Computed values

B3LYP-D4/C-PCM with no outer waters predicts that [TeO(H2PO4)2(OH)3]⁻ in aqueous solution (octahedral, singlet, ligand bound by 2 phosphoryl O, protonated at phosphoryl O ×4; ligand, in any protonation state: phosphate) has a shortest Te–O(phosphoryl) bond length of 2.044 Å, a longest Te–O_phosphoryl bond length of 2.066 Å, a length of the terminal Te–oxo bond of 1.884 Å, a shortest Te–O(hydroxide) distance of 1.946 Å and a largest Te–O(hydroxido) bond distance of 1.965 Å.